DFT results

| Formula | Symmetry | Case | Method | Remark | Density of states within about 0.2 eV of the Fermi level [states/eV per atom] |
|---|---|---|---|---|---|
| W$_2$Al$_5$ | P4/mbm | (100)-oriented surface, 4.6 Å thick layer | r²SCAN | - | 0.621 |
| W$_2$Ga$_2$Al$_7$ | - | (010)-oriented film, about 12 Å thick, orientation given in the ordered crystal's axes, with indium in place of the outermost gallium | LDA (VWN) | - | 0.473 |
| MgLaPd$_2$Al | P4/nmm | - | MVS | - | 0.619 |
| Sr$_5$Mg | P$\bar{6}$2m | (10$\bar{1}$0)-oriented surface, 12.1 Å thick layer | TM | doubtful | 1.097 |